Formula & System & Method & Remark & Result \\
\hline
clean α-quartz SiO$_{2}$(0001) terminated with Si–O–Si bridges & reaction SiH2(NEt2)2 → SiH2(NEt2)* + NEt2* (dissociative adsorption), 1.44 nm² cell & r²SCAN+rVV10 & the saddle may be that of another motion; so low a frequency is only rough & lower limit on ν$_{i}$ of the TS imaginary mode 34 cm^-1 \\
otherwise passivated Si(110):H surface & reaction SnH3* + H* → SnH2* + H2(g) (elimination from an adsorbed fragment; the group's H leaves with the other site's H) at two bonded surface atoms (Si-SnH3 and Si-H), 1.25 nm² cell & r²SCAN+rVV10 & so low a frequency is only rough & lower limit on ν$_{i}$ of the TS imaginary mode 105 cm^-1 \\
H-covered Si$_{0.5}$Ge$_{0.5}$(100) surface (2×1, 1 H on each dimer atom) & etch step (*Ge)(*Si)(*SiH)GeH + H2O(g) → (*Ge)(*Si)GeH(OH) + *SiH2 (H2O breaking the Ge-Si dimer bond), at the Ge that starts bonded to H at 1.54, Si at 2.40, Si at 2.46 and Ge at 2.44 Å, whose 2.46 Å bond breaks, 1.22 nm² cell & r²SCAN+rVV10 & one random arrangement of the alloy; so low a frequency is only rough & lower limit on the imaginary-mode frequency ν$_{i}$ at the saddle point 183 cm^-1 \\